We ran r²SCAN+U on ordered PbZr0.4Ti0.6O3 (space group Pmm2, #25) and found that its density is 7.76 g/cm³ and its energy above competing phases is 27 meV/atom.
When Hf4Bi3Sb (space group P4mm) (no spin) is calculated with r²SCAN+rVV10, the density is 12.17 g/cm³, the cohesive energy is 4.97 eV/atom and the states at Fermi level is 0.536 per eV per atom.
We ran r²SCAN+rVV10 on CuPdMg3 (space group P213, #198) and found that its density is 4.81 g/cm³, its energy above competing phases is 88 meV/atom, its cohesive energy is 3.06 eV/atom and its states at Fermi level is 0.44 per eV per atom.
When Ta6C3N (space group R3, #146) is calculated with r2SCAN, the density is 14.91 g/cm³, the energy above competing phases is 75 meV/atom, the cohesive energy is 8.25 eV/atom and the states at Fermi level is 0.45 per eV per atom.
When Ni2TbSi2 (space group I4/mmm, #139) is calculated with r2SCAN, the density is 7.45 g/cm³, the energy above competing phases is -58 meV/atom and the states at Fermi level is 0.59 per eV per atom.
We ran r²SCAN+rVV10 on HgGeTe (space group Imm2, #44) and found that its density is 7.27 g/cm³, its energy above competing phases is 90 meV/atom, its cohesive energy is 2.45 eV/atom and its states at Fermi level is 0.01 per eV per atom.
We ran r2SCAN on AlLa3 (space group Pm-3m, #221) and found that its density is 5.95 g/cm³, its energy above competing phases is 39 meV/atom, its cohesive energy is 4.07 eV/atom and its states at Fermi level is 1.45 per eV per atom. Experimentally, it has a density of 5.576 g/cm³ (cubic, X-ray density).
When ErBiO3 (space group R3c) is calculated with r2SCAN, the density is 9.11 g/cm³ and the energy above competing phases is 42 meV/atom.
When TcCr7N16 (space group P-6m2, #187) is calculated with r2SCAN, the density is 5.91 g/cm³, the cohesive energy is 4.75 eV/atom and the states at Fermi level is 0.093 per eV per atom.
We ran r2SCAN on TaLiTeO6 (space group R3, #146) and found that its density is 6.71 g/cm³, its energy above competing phases is -18 meV/atom and its cohesive energy is 5.29 eV/atom.
When Sr7Zr8SbB16O48 (space group P1, #1) is calculated with r²SCAN0, the density is 4.12 g/cm³ and the energy above competing phases is 42 meV/atom.
When PtLa3Cl3 (space group I4132, #214) is calculated with r²SCAN+rVV10, the density is 5.63 g/cm³, the energy above competing phases is 15 meV/atom, the cohesive energy is 5.28 eV/atom and the states at Fermi level is 0.59 per eV per atom.
We ran r2SCAN on Zr5Sn3B (space group P63/mcm) and found that its density is 7.40 g/cm³, its energy above competing phases is -32 meV/atom, its cohesive energy is 5.68 eV/atom and its states at Fermi level is 0.54 per eV per atom.
When TaZr5Si4 (space group P4/m, #83) is calculated with r2SCAN, the density is 6.85 g/cm³, the energy above competing phases is 7 meV/atom, the cohesive energy is 6.41 eV/atom and the states at Fermi level is 0.58 per eV per atom.
When RhCaAs2 (space group Cmcm, #63) is calculated with r2SCAN, the density is 6.07 g/cm³, the energy above competing phases is 92 meV/atom, the cohesive energy is 4.16 eV/atom and the states at Fermi level is 0.35 per eV per atom.
We ran r2SCAN on thortveitite-type cadmium diarsenate and found that its density is 5.34 g/cm³, its energy above competing phases is 7 meV/atom and its cohesive energy is 3.94 eV/atom.